DFT results

compound & case & theory & remark & result \\
\hline
clean TiN(100) surface & reaction [C4H10Si]H* + MoO2Cl2 → [C4H10Si]MoO2Cl* + HCl at a full inhibitor layer of butylsilane (bound by SiH3(nBu) → SiC4H11* + ½ H2; 5.6 per nm²), surface cell area 1.78 nm², p = 10 Pa & transition-state theory on optB88-vdW//r²SCAN+rVV10 & not checked against measurements; from a constrained structure, not a true saddle; the final products' energy is unknown; the reference layer relaxed to a lower form; the top may be a constrained point on the way into the layer; with estimated vibrations & base-10 logarithm of the per-site net rate in s⁻¹ at 250 °C, assuming no competing reactions -28.0; base-10 logarithm of the per-site net rate in s⁻¹ at 400 °C, assuming no competing reactions -21.8; base-10 logarithm of the per-site net rate in s⁻¹ at 550 °C, assuming no competing reactions -17.9 \\
a-SiO$_2$ slab with 4.1 surface OH per nm² & reaction Co(CO)3(NO) → Co(CO)2(NO)* + CO, surface cell area 1.45 nm², p = 10 Pa & transition-state theory on optB88-vdW//r²SCAN+rVV10 & r2SCAN+rVV10 missed its lab check on sticking probabilities; one patch of a glass that a learned potential made; the slab has a lower form & base-10 logarithm of the per-site net rate in s⁻¹ at 150 °C, assuming no competing reactions -6.6; base-10 logarithm of the per-site net rate in s⁻¹ at 250 °C, assuming no competing reactions -5.2; base-10 logarithm of the per-site net rate in s⁻¹ at 350 °C, assuming no competing reactions -4.3; base-10 logarithm of the per-site net rate in s⁻¹ at 450 °C, assuming no competing reactions -3.5 \\
clean W(110) & reaction SiH2(NEt2)2 → SiH(NEt2)2* + H* (SiH2(NEt2)2 = bis(diethylamino)silane) at a full inhibitor layer of aniline (bound by aniline → C6H6N* + ½ H2; 2.7 per nm²), less one molecule per cell,, lateral cell area: 1.48 nm² & r²SCAN+rVV10 & not checked against measurements & reaction energy from the separated reactants to the adsorbed products -2.73 eV \\
a-HfO$_2$ slab with 6.7 surface OH per nm² & tetrakis(dimethylamido)hafnium adsorbed on a full inhibitor layer of butyl(dimethylamino)dimethylsilane (bound by SiMe2(nBu)(NMe2) + H* → SiC6H15* + C2H7N; 2.5 per nm²), less one molecule per cell,, surface cell area 1.19 nm², p = 10 Pa & transition-state theory on HSE06-D3(BJ)//r²SCAN+rVV10 & not checked against measurements; one patch of a glass that a learned potential made; with estimated vibrations & log10 θ$_{eq}$ of the intact molecule at 250 °C, neglecting reactions -14.0 \\
bare Ru(0001) & tetrakis(dimethylamido)hafnium adsorbed on a full inhibitor layer of pentanenitrile (bound by BuCN → C5H8N* + ½ H2; 2.5 per nm²), less one molecule per cell,, 1.57 nm² cell & transition-state theory on optB88-vdW//r²SCAN+rVV10 & not checked against measurements; with estimated vibrations & Arrhenius activation energy of molecular desorption at 250 °C 1.98 eV; common logarithm of k$_{des}$ in s⁻¹ for the molecularly adsorbed species leaving intact at 150 °C -0.1; common logarithm of k$_{des}$ in s⁻¹ for the molecularly adsorbed species leaving intact at 250 °C 4.5; common logarithm of k$_{des}$ in s⁻¹ for the molecularly adsorbed species leaving intact at 350 °C 7.5 \\